DFT results

formula	space group	method	result
Ni-Co-Ga compound NiCo2Ga3	#123	AM05	density of states within about 0.2 eV of the Fermi energy 0.520 states/eV per atom
PtS2Te2Ti	#156	DFT-LDA	density of states within about 0.2 eV of the Fermi energy 0.794 states/eV per atom; spin polarization near E_F 21.04 %; max. atomic spin moment m_s 0.183 μ_B